DFT results

We ran r²SCAN on r²SCAN+rVV10 geometries on a surface Mo atom (bonded to 10 Mo, and to F of the adsorbate; level with the adsorbate-free surface's top heavy atom; one of 2 alike) beside reacted HF (split into F (on Mo) and H (on Mo)) on pristine Mo(110) (coverage 0.89 per nm²) (remark: other products may be lower) and found that its net Bader charge of the molybdenum atom in the ground state is 0.14 e and its QTAIM charge of Mo in the presence of the core hole, including the hole's charge is -0.27 e.